Simulation summary

DFT (PBEsol) predicts that CoMn (space group Pmma) (+1% biaxial strain in the (001) plane) has a volume per atom of 10 Å3/atom.
r²SCAN+rVV10 predicts that ordered HfS₀.₄Se₁.₂Te₀.₄ (space group P3m1) has an electronic density of states near the Fermi level (within about 0.4 eV) of 0.180 states/eV per atom, a polycrystalline shear modulus in the Voigt-Reuss-Hill approximation of 23.31 GPa, an E_Hill of 56.70 GPa, a C11 of 116.0 GPa, a C12 of 22.39 GPa and a C13 of 8.96 GPa.
HSE06 hybrid DFT gives Al₄NPAs₂ (space group Pm) a theoretical band gap of 0.4 eV.
HSE06+BSE predicts that LiNbO3-type TiMgO₃ (space group R3c) (+1% uniaxial strain along [11-20]) has an E_B of the lowest-lying direct exciton of 0.905 eV, a lowest bright exciton energy of 4.481 eV and a RI at 589 nm (incl. excitons) of 2.299. Experimentally, unstrained TiMgO3 (geikielite (hexagonal), R-3) has a refractive index of 2.19 (mean index).
PET-MAD-S 1.6 (machine-learned potential) gives Ti3MoRu4 (space group Pmmm) a B_0 of 172 GPa.
MN15-L predicts that BiInTe₂ (space group R3m) (remark: doubtful) has a reciprocal of the direction-averaged inverse hole effective mass of 0.299 m0.
DFT (PBEsol) predicts that CdGaBiTe (space group R3m) (on the lattice of CdAlBiTe) has an electronic density of states near the Fermi level (within about 0.2 eV) of 0.046 states/eV per atom.
OFR2 predicts that CdO (space group P63/mmc) has an electronic density of states near the Fermi level (within about 0.4 eV) of 0.277 states/eV per atom.